Relaxed structures from a DFT study of Sc on Mg's site next to interstitial H in MgO (Fm-3m)

They can include metastable forms, forms that only their symmetry keeps from distorting, and reference structures, such as a clean host or a free molecule. Many lattices were held, and may come from another functional. Learned potentials proposed many of the starting structures, and made any amorphous part.

A supercell with the defect (1 H, 79 Mg, 80 O and 1 Sc atoms, charge +1, net moment 1 μB), relaxed in HSE06:
161
Lattice="4.2038 8.4076 -8.4076 8.4076 8.4076 4.2038 8.4076 -8.4076 4.2038" pbc="T T T"
Mg 4.212 6.314 -6.306
O 6.307 6.304 -6.307
Mg 6.305 8.396 -6.322
O 8.474 10.444 -4.255
O 8.407 2.102 -4.204
Mg 10.506 2.102 -4.203
O 2.11 4.202 -4.195
Mg 4.211 4.206 -4.196
O 6.306 4.203 -4.204
Mg 8.406 4.2 -4.205
O 10.508 4.203 -4.205
O 4.206 6.305 -4.203
Mg 6.303 6.297 -4.207
O 8.408 6.303 -4.203
Mg 10.515 6.298 -4.207
O 6.307 8.407 -4.203
Mg 8.418 8.362 -4.244
O 10.518 8.399 -4.202
Mg 10.556 10.499 -4.244
O 12.613 10.51 -4.202
O 10.512 12.61 -4.202
Mg 6.306 0.006 -2.101
O 8.408 0.002 -2.103
Mg 10.512 0.006 -2.103
O 12.616 0.003 -2.102
O 2.098 2.102 -2.104
Mg 4.209 2.102 -2.098
O 6.306 2.101 -2.103
Mg 8.408 2.102 -2.104
O 10.509 2.102 -2.104
Mg 12.598 2.102 -2.117
O 14.716 2.1 -2.106
O 4.206 4.202 -2.1
Mg 6.307 4.2 -2.102
O 8.408 4.203 -2.103
Mg 10.506 4.202 -2.106
O 12.606 4.202 -2.107
Mg 14.708 4.21 -2.127
O 6.307 6.303 -2.102
Mg 8.407 6.286 -2.103
O 10.505 6.307 -2.102
Mg 12.614 6.302 -2.104
O 14.715 6.31 -2.106
O 8.402 8.42 -2.107
Mg 10.537 8.38 -2.105
O 12.609 8.412 -2.102
Mg 14.713 8.41 -2.103
O 16.814 8.408 -2.1
Sc 8.385 10.532 -2.125
O 10.496 10.514 -2.106
Mg 12.629 10.51 -2.101
O 14.711 10.51 -2.099
Mg 16.805 10.509 -2.093
O 12.614 12.611 -2.101
Mg 14.713 12.612 -2.1
Mg 10.555 12.651 -2.091
Mg 14.646 2.052 -0.069
Mg 16.866 4.271 -0.068
Mg 6.304 -2.087 0.011
O 8.408 -2.091 0.009
Mg 10.514 -2.096 0.006
Mg 0.001 0.001 -0.001
O 2.101 0 -0.004
Mg 4.205 -0.003 -0.006
O 6.306 0.001 -0.003
Mg 8.41 0.005 0.002
O 10.51 0.001 0
Mg 12.598 -0.012 -0.002
Mg 2.102 2.1 -0.005
O 4.204 2.101 -0.003
Mg 6.313 2.101 -0.007
O 8.411 2.102 -0.004
Mg 10.505 2.101 -0.004
O 12.609 2.1 0
Mg 4.207 4.204 -0.004
O 6.308 4.204 -0.002
Mg 8.41 4.201 -0.003
O 10.508 4.204 -0.001
Mg 12.586 4.21 -0.008
O 14.672 4.245 -0.041
Mg 6.304 6.298 0.005
O 8.408 6.306 -0.004
Mg 10.508 6.304 0
O 12.604 6.312 0
Mg 14.707 6.331 -0.007
O 16.818 6.308 0.001
Mg 18.931 6.321 -0.001
Mg 8.404 8.38 0.027
O 10.501 8.416 -0.007
Mg 12.612 8.409 0.001
O 14.713 8.41 0.001
Mg 16.816 8.414 0
O 18.919 8.41 -0.001
Mg 10.536 10.513 0.028
O 12.609 10.51 -0.003
Mg 14.714 10.51 0.003
H 15.678 3.239 0.964
O 4.202 -4.205 2.102
Mg 6.3 -4.201 2.109
O 8.407 -4.206 2.104
Mg 10.515 -4.202 2.109
Mg 4.204 -2.11 2.093
O 6.306 -2.103 2.102
Mg 8.409 -2.094 2.11
O 10.508 -2.104 2.103
Mg 12.604 -2.111 2.104
O 4.205 -0.01 2.09
Mg 6.313 -0.004 2.094
O 8.409 0.002 2.104
Mg 10.505 -0.004 2.103
O 12.6 -0.01 2.103
Mg 14.673 -0.045 2.112
Mg 4.215 2.092 2.072
O 6.316 2.101 2.09
Mg 8.417 2.101 2.092
O 10.508 2.102 2.101
Mg 12.582 2.092 2.11
O 4.207 4.202 2.099
Mg 6.32 4.204 2.087
O 8.41 4.204 2.101
Mg 10.505 4.205 2.101
O 12.607 4.203 2.103
O 6.306 6.303 2.104
Mg 8.409 6.303 2.105
O 10.506 6.308 2.099
Mg 12.597 6.32 2.101
O 14.714 6.309 2.103
Mg 16.825 6.336 2.111
O 18.928 6.317 2.103
O 8.407 8.411 2.1
Mg 10.509 8.408 2.105
O 12.609 8.41 2.099
O 14.663 2.037 2.166
Mg 14.646 4.272 2.151
O 16.88 4.254 2.167
O 8.408 -6.306 4.202
Mg 8.405 -4.203 4.203
O 10.511 -4.206 4.202
O 8.409 -2.104 4.205
Mg 10.509 -2.101 4.202
O 12.611 -2.104 4.204
Mg 8.415 -0.006 4.202
O 10.507 0 4.205
Mg 12.602 -0.005 4.208
O 14.714 -0.009 4.212
Mg 10.506 2.101 4.207
O 12.599 2.101 4.213
Mg 14.672 2.092 4.249
O 16.81 2.107 4.191
Mg 8.416 4.208 4.2
O 10.507 4.204 4.204
Mg 12.595 4.205 4.215
O 14.713 4.203 4.204
Mg 16.825 4.243 4.249
O 8.41 6.307 4.203
Mg 10.508 6.306 4.201
O 12.611 6.303 4.199
Mg 12.611 -2.09 6.293
Mg 14.71 -0.005 6.312
O 14.713 2.102 6.307
Mg 16.813 2.102 6.323
